First-principles data

Crystal & Case & Theory & Remark & Result \\
\hline
Si(111), with one H on each top Si atom & etch step (*Si)Si(OH)3 + HF(g) → *SiH + SiF(OH)3(g) (HF breaking the last Si-Si back bond), 1.15 nm² cell & r²SCAN+rVV10 & not checked against measurements & reactant adsorption energy (negative if bound) -0.58 eV; E(separated products) − E(separated reactants) -1.31 eV; adsorbed product complex energy with respect to the isolated reactants -1.56 eV; desorption energy E$_{des}$ of the volatile product 0.24 eV \\
hydroxylated α-cristobalite SiO$_{2}$(101) with 4.9 single silanols per nm² & reaction O-H* + HfCp(NMe2)3 → O-Hf(NMe2)3* + CpH (first ligand exchange), periodic surface cell, 1.63 nm² & r²SCAN+rVV10 & not checked against measurements & adsorption energy before reaction (negative if bound) -1.09 eV; ΔE$_{rxn}$ from the separated reactants to the separated products, at the most favourable site found -0.98 eV \\